r²SCAN+rVV10 on rescaled rev-vdW-DF2 geometries gives interstitial O in the subsurface of Ni/Si-terminated NiSi(111) (axes b < a < c, 1.3 O atoms/nm², most stable site up to 2.15 Å deep) (remark: the same calculation in rev-vdW-DF2 missed its lab check on pure metals; a host atom moved far off its site; metastable, as a structure with a displaced host atom lies over 1 eV lower) an O absorption energy relative to H$_{2}$O(g) − H$_{2}$(g) (negative if exothermic) of 2.06 eV and an energy relative to adsorbed O of 3.52 eV.
r²SCAN+rVV10 on rescaled rev-vdW-DF2 geometries predicts that subsurface interstitial Cl under the Si-terminated NiSi2(111) surface (2.0 Cl atoms/nm², most stable site up to 2.58 Å deep) (remark: the same calculation in rev-vdW-DF2 missed its lab check on pure metals; a host atom moved far off its site; metastable, as a structure with a displaced host atom lies over 1 eV lower) has an energy of absorption per Cl atom from HCl gas, releasing ½ H$_{2}$ gas (negative for exothermic uptake) of 5.25 eV and an energy relative to adsorbed Cl of 6.65 eV.